[PBE] monoclinic NbSi8Ti2Zr in Cm (remark: doubtful: it includes the strain energy of another functional's geometry): E_mix (ref. TiNbSi4 and TiZrSi4, both Amm2) = 3.362 meV/atom
[r2SCAN] tetragonal Al2NiPt in I4/mmm, Ga-on-Pt substitution (Ga_Pt), 1 in 8: density of states within about 0.4 eV of the Fermi energy = 0.335 states/eV per atom